DFT-PBE run on NbRu2Co (P4/mmm) finished: lattice parameter along the a axis = 3.815 Å, cell parameter along the c axis = 3.811 Å, theoretical density = 10.60 g/cm^3, avg. NN distance r_NN = 2.696 Å
DFT-PBE run on MnO (R-3m) finished: highest spin moment of any atom = 4.221 μB; vs observed: ordered moment 4.7 μB (NaCl type, rhombohedrally distorted, for Mn)